Formula  Case  Functional  Remark  Result
free-standing (001) slab of monoclinic (P21/c) HfO$_2$ with 6 cation layers  2×1 cell, bare, 2 Sc on Hf sites and 1 O vacancy per 53 Å² cell, dopants in the outermost cation layer  r2SCAN+rVV10  not checked against measurements  mean doping-induced bond-vector change in cation layer 1 from the dopant-side face 0.58 angstrom; mean doping-induced bond-vector change in cation layer 2 from the dopant-side face 0.11 angstrom; mean doping-induced bond-vector change in cation layer 3 from the dopant-side face 0.04 angstrom; mean doping-induced bond-vector change in cation layer 4 from the dopant-side face 0.02 angstrom; mean doping-induced bond-vector change in cation layer 5 from the dopant-side face 0.01 angstrom; mean doping-induced bond-vector change in cation layer 6 from the dopant-side face 0.01 angstrom
free-standing ZrO$_2$ slab (parent phase: polar orthorhombic Pca21, orientation: (100), cation layers: 6)  c is the polar axis, 1×2 in-plane supercell, bare, 1 Hf on Zr sites per 51 Å² cell, in the outermost cation layer  r2SCAN+rVV10  not checked against measurements; the doped film is only metastable  mean doping-induced bond-vector change in cation layer 1 from the dopant-side face 0.03 angstrom; mean doping-induced bond-vector change in cation layer 2 from the dopant-side face 0.01 angstrom; mean doping-induced bond-vector change in cation layer 3 from the dopant-side face 0.00 angstrom; mean doping-induced bond-vector change in cation layer 4 from the dopant-side face 0.00 angstrom; mean doping-induced bond-vector change in cation layer 5 from the dopant-side face 0.00 angstrom; mean doping-induced bond-vector change in cation layer 6 from the dopant-side face 0.00 angstrom
free-standing (101) slab of tetragonal (P42/nmc) Hf$_{0.5}$Zr$_{0.5}$O$_2$ with 6 cation layers  indices on a 3.6×3.6×5.2 Å cell, alternating Hf and Zr planes, no adsorbates, 2 Ga substituting Hf plus 1 O vacancy per 45 Å² supercell, dopants in the mid-film layers  r2SCAN+rVV10  not checked against measurements; the doped film is only metastable  mean change on doping in the bond vectors of cation layer 1, counted from the surface, mean of both faces 0.15 angstrom; mean change on doping in the bond vectors of cation layer 2, counted from the surface, mean of both faces 0.16 angstrom; mean change on doping in the bond vectors of cation layer 3, counted from the surface, mean of both faces 0.42 angstrom
a free-standing (10-10) film of 6 cation layers cut from wurtzite (P63mc) GaN  2×1 cell, bare, doped with 1 Y for Ga per 33 Å² cell, dopants in the second cation layer  r2SCAN+rVV10  not checked against measurements  mean doping-induced bond-vector change in cation layer 1 from the dopant-side face 0.21 angstrom; mean doping-induced bond-vector change in cation layer 2 from the dopant-side face 0.18 angstrom; mean doping-induced bond-vector change in cation layer 3 from the dopant-side face 0.03 angstrom; mean doping-induced bond-vector change in cation layer 4 from the dopant-side face 0.01 angstrom; mean doping-induced bond-vector change in cation layer 5 from the dopant-side face 0.01 angstrom; mean doping-induced bond-vector change in cation layer 6 from the dopant-side face 0.00 angstrom
free-standing (101) slab of tetragonal (P42/nmc) ZrO$_2$ with 6 cation layers  indexed on a 3.6 × 3.6 × 5.2 Å cell, with 2 H2O taken up on each face, doped with 1 Si for Zr per 45 Å² cell, dopants in the outermost cation layer  r2SCAN+rVV10  not checked against measurements  mean doping-induced bond-vector change in cation layer 1 from the dopant-side face 0.51 angstrom; mean doping-induced bond-vector change in cation layer 2 from the dopant-side face 0.20 angstrom; mean doping-induced bond-vector change in cation layer 3 from the dopant-side face 0.06 angstrom; mean doping-induced bond-vector change in cation layer 4 from the dopant-side face 0.02 angstrom; mean doping-induced bond-vector change in cation layer 5 from the dopant-side face 0.02 angstrom; mean doping-induced bond-vector change in cation layer 6 from the dopant-side face 0.03 angstrom
free-standing ($\bar{1}$11) slab of monoclinic (P21/c) Hf$_{0.5}$Zr$_{0.5}$O$_2$ with 6 cation layers  Hf and Zr in alternate planes, with 2 H2O taken up on each face, doped with 2 Y for Hf and 1 O vacancy per 44 Å² cell, dopants in the second cation layer at the face with the higher vacuum level before doping  r2SCAN+rVV10  not checked against measurements; sensitive to the arrangement of H  mean change on doping in the bond vectors of cation layer 1, counted from the face with the higher vacuum level before doping 0.48 angstrom; mean change on doping in the bond vectors of cation layer 2, counted from the face with the higher vacuum level before doping 0.47 angstrom; mean change on doping in the bond vectors of cation layer 3, counted from the face with the higher vacuum level before doping 0.20 angstrom; mean change on doping in the bond vectors of cation layer 4, counted from the face with the higher vacuum level before doping 0.10 angstrom; mean change on doping in the bond vectors of cation layer 5, counted from the face with the higher vacuum level before doping 0.05 angstrom; mean change on doping in the bond vectors of cation layer 6, counted from the face with the higher vacuum level before doping 0.04 angstrom
free-standing Hf$_{0.5}$Zr$_{0.5}$O$_2$ slab (parent phase: polar orthorhombic Pca21, orientation: (100), cation layers: 6)  polar axis c, Hf and Zr in alternating planes, 1×2 cell, bare, doped with 2 Gd for Hf and 1 O vacancy per 51 Å² cell, dopants in the second cation layer at the face with the lower vacuum level before doping  r2SCAN+rVV10  not checked against measurements; the doped film is only metastable  mean change on doping in the bond vectors of cation layer 1, counted from the face with the higher vacuum level before doping 0.01 angstrom; mean change on doping in the bond vectors of cation layer 2, counted from the face with the higher vacuum level before doping 0.01 angstrom; mean change on doping in the bond vectors of cation layer 3, counted from the face with the higher vacuum level before doping 0.03 angstrom; mean change on doping in the bond vectors of cation layer 4, counted from the face with the higher vacuum level before doping 0.13 angstrom; mean change on doping in the bond vectors of cation layer 5, counted from the face with the higher vacuum level before doping 0.35 angstrom; mean change on doping in the bond vectors of cation layer 6, counted from the face with the higher vacuum level before doping 0.43 angstrom
free-standing Hf$_{0.5}$Zr$_{0.5}$O$_2$ slab (parent phase: polar orthorhombic Pca21, orientation: (111), cation layers: 6)  polar axis c, Hf and Zr in alternate planes, with 1 × (OH⁻ added on the positive face and H⁺ added on the negative face), doped with 1 Sr for Hf and 1 O vacancy per 45 Å² cell, dopants in the outermost cation layer at the polarization's positive face  r2SCAN+rVV10  not checked against measurements; includes a lasting rearrangement of the host  dopant-induced mean bond-vector change of cation layer 1 (layers counted from the polarization's positive face) 0.52 angstrom; dopant-induced mean bond-vector change of cation layer 2 (layers counted from the polarization's positive face) 0.11 angstrom; dopant-induced mean bond-vector change of cation layer 3 (layers counted from the polarization's positive face) 0.03 angstrom; dopant-induced mean bond-vector change of cation layer 4 (layers counted from the polarization's positive face) 0.01 angstrom; dopant-induced mean bond-vector change of cation layer 5 (layers counted from the polarization's positive face) 0.00 angstrom; dopant-induced mean bond-vector change of cation layer 6 (layers counted from the polarization's positive face) 0.00 angstrom
free-standing (001) slab of monoclinic (P21/c) ZrO$_2$ with 6 cation layers  2×1 cell, bare, 2 In and 1 V_O per 54 Å² cell with In substituted for Zr, dopants in the middle layers  r2SCAN+rVV10  not checked against measurements; the doped film is only metastable  mean change on doping in the bond vectors of cation layer 1, counted from the surface, mean of both faces 0.14 angstrom; mean change on doping in the bond vectors of cation layer 2, counted from the surface, mean of both faces 0.18 angstrom; mean change on doping in the bond vectors of cation layer 3, counted from the surface, mean of both faces 0.32 angstrom
a free-standing (0001) film of 6 cation layers cut from hexagonal (P-3m1) La2O3  indexed on a 3.9 × 3.9 × 6.1 Å cell, 2×2 cell, bare, doped with 1 Hf for La and 1 N for O per 53 Å² cell, dopants in the middle layers  r2SCAN+rVV10  not checked against measurements  mean change on doping in the bond vectors of cation layer 1, counted from the surface, mean of both faces 0.08 angstrom; mean change on doping in the bond vectors of cation layer 2, counted from the surface, mean of both faces 0.10 angstrom; mean change on doping in the bond vectors of cation layer 3, counted from the surface, mean of both faces 0.20 angstrom
free-standing Hf$_{0.5}$Zr$_{0.5}$O$_2$ slab (parent phase: polar orthorhombic Pca21, orientation: (111), cation layers: 6)  polar axis c, Hf and Zr in alternate planes, with 1 × (OH⁻ added on the positive face and H⁺ added on the negative face), doped with 2 La for Hf and 1 O vacancy per 45 Å² cell, dopants in the outermost cation layer at the polarization's negative face  r2SCAN+rVV10  not checked against measurements  dopant-induced mean bond-vector change of cation layer 1 (layers counted from the polarization's positive face) 0.00 angstrom; dopant-induced mean bond-vector change of cation layer 2 (layers counted from the polarization's positive face) 0.00 angstrom; dopant-induced mean bond-vector change of cation layer 3 (layers counted from the polarization's positive face) 0.02 angstrom; dopant-induced mean bond-vector change of cation layer 4 (layers counted from the polarization's positive face) 0.13 angstrom; dopant-induced mean bond-vector change of cation layer 5 (layers counted from the polarization's positive face) 0.62 angstrom; dopant-induced mean bond-vector change of cation layer 6 (layers counted from the polarization's positive face) 0.79 angstrom
a free-standing (0001) film of 7 cation layers cut from wurtzite (P63mc) ZnO  2×2 cell, with 2 × (OH⁻ added on the positive face and H⁺ added on the negative face), doped with 1 Ca for Zn per 36 Å² cell, dopants in the outermost cation layer at the polarization's positive face  r2SCAN+rVV10  not checked against measurements  dopant-induced mean bond-vector change of cation layer 1 (layers counted from the polarization's positive face) 0.34 angstrom; dopant-induced mean bond-vector change of cation layer 2 (layers counted from the polarization's positive face) 0.06 angstrom; dopant-induced mean bond-vector change of cation layer 3 (layers counted from the polarization's positive face) 0.02 angstrom; dopant-induced mean bond-vector change of cation layer 4 (layers counted from the polarization's positive face) 0.01 angstrom; dopant-induced mean bond-vector change of cation layer 5 (layers counted from the polarization's positive face) 0.00 angstrom; dopant-induced mean bond-vector change of cation layer 6 (layers counted from the polarization's positive face) 0.00 angstrom
a free-standing (001) film of 6 cation layers cut from polar orthorhombic (Pca21) HfO2  polar axis c, 1×2 cell, with 2 × (OH⁻ added on the positive face and H⁺ added on the negative face), doped with 2 Al for Hf and 1 O vacancy per 52 Å² cell, dopants in the middle layers  r2SCAN+rVV10  not checked against measurements; the doped film is only metastable  dopant-induced mean bond-vector change of cation layer 1 (layers counted from the polarization's positive face) 0.05 angstrom; dopant-induced mean bond-vector change of cation layer 2 (layers counted from the polarization's positive face) 0.07 angstrom; dopant-induced mean bond-vector change of cation layer 3 (layers counted from the polarization's positive face) 0.22 angstrom; dopant-induced mean bond-vector change of cation layer 4 (layers counted from the polarization's positive face) 0.60 angstrom; dopant-induced mean bond-vector change of cation layer 5 (layers counted from the polarization's positive face) 0.58 angstrom; dopant-induced mean bond-vector change of cation layer 6 (layers counted from the polarization's positive face) 0.38 angstrom
a free-standing (001) film of 6 cation layers cut from polar orthorhombic (Pca21) HfO2  polar axis c, 1×2 cell, with 2 × (OH⁻ added on the positive face and H⁺ added on the negative face), doped with 1 Be for Hf and 1 O vacancy per 52 Å² cell, dopants in the outermost cation layer at the polarization's negative face  r2SCAN+rVV10  not checked against measurements; includes a lasting rearrangement of the host  dopant-induced mean bond-vector change of cation layer 1 (layers counted from the polarization's positive face) 0.00 angstrom; dopant-induced mean bond-vector change of cation layer 2 (layers counted from the polarization's positive face) 0.01 angstrom; dopant-induced mean bond-vector change of cation layer 3 (layers counted from the polarization's positive face) 0.02 angstrom; dopant-induced mean bond-vector change of cation layer 4 (layers counted from the polarization's positive face) 0.06 angstrom; dopant-induced mean bond-vector change of cation layer 5 (layers counted from the polarization's positive face) 0.31 angstrom; dopant-induced mean bond-vector change of cation layer 6 (layers counted from the polarization's positive face) 0.73 angstrom
a free-standing (-111) film of 6 cation layers cut from monoclinic (P21/c) ZrO2  bare, doped with 2 Y for Zr and 1 O vacancy per 44 Å² cell, dopants in the second cation layer  r2SCAN+rVV10  not checked against measurements; includes a move of the O vacancy to the surface  mean doping-induced bond-vector change in cation layer 1 from the dopant-side face 0.81 angstrom; mean doping-induced bond-vector change in cation layer 2 from the dopant-side face 0.47 angstrom; mean doping-induced bond-vector change in cation layer 3 from the dopant-side face 0.24 angstrom; mean doping-induced bond-vector change in cation layer 4 from the dopant-side face 0.13 angstrom; mean doping-induced bond-vector change in cation layer 5 from the dopant-side face 0.07 angstrom; mean doping-induced bond-vector change in cation layer 6 from the dopant-side face 0.05 angstrom
free-standing (001) slab of monoclinic (P21/c) Hf$_{0.5}$Zr$_{0.5}$O$_2$ with 6 cation layers  Hf and Zr in alternate planes, 2×1 cell, bare, doped with 1 Ce for Hf per 53 Å² cell, dopants in the second cation layer at the face with the lower vacuum level before doping  r2SCAN+rVV10  not checked against measurements  mean change on doping in the bond vectors of cation layer 1, counted from the face with the higher vacuum level before doping 0.01 angstrom; mean change on doping in the bond vectors of cation layer 2, counted from the face with the higher vacuum level before doping 0.01 angstrom; mean change on doping in the bond vectors of cation layer 3, counted from the face with the higher vacuum level before doping 0.02 angstrom; mean change on doping in the bond vectors of cation layer 4, counted from the face with the higher vacuum level before doping 0.05 angstrom; mean change on doping in the bond vectors of cation layer 5, counted from the face with the higher vacuum level before doping 0.12 angstrom; mean change on doping in the bond vectors of cation layer 6, counted from the face with the higher vacuum level before doping 0.10 angstrom
free-standing ZrO$_2$ slab (parent phase: polar orthorhombic Pca21, orientation: (100), cation layers: 6)  c-polar, 1×2 surface cell (51 Å²), clean faces, 2 Lu_Zr + 1 V_O, in the middle of the film  r2SCAN+rVV10  not checked against measurements; the doped film is only metastable  mean change on doping in the bond vectors of cation layer 1, counted from the surface, mean of both faces 0.18 angstrom; mean change on doping in the bond vectors of cation layer 2, counted from the surface, mean of both faces 0.22 angstrom; mean change on doping in the bond vectors of cation layer 3, counted from the surface, mean of both faces 0.24 angstrom
free-standing (001) slab of monoclinic (P21/c) ZrO$_2$ with 6 cation layers  2x1 cell, bare film, Gd-doped at 2 Zr sites with 1 O vacancy, cell area 54 Å², dopants in the 2nd cation layer  r2SCAN+rVV10  not checked against measurements; includes a lasting rearrangement of the host  mean doping-induced bond-vector change in cation layer 1 from the dopant-side face 0.74 angstrom; mean doping-induced bond-vector change in cation layer 2 from the dopant-side face 0.44 angstrom; mean doping-induced bond-vector change in cation layer 3 from the dopant-side face 0.07 angstrom; mean doping-induced bond-vector change in cation layer 4 from the dopant-side face 0.03 angstrom; mean doping-induced bond-vector change in cation layer 5 from the dopant-side face 0.01 angstrom; mean doping-induced bond-vector change in cation layer 6 from the dopant-side face 0.01 angstrom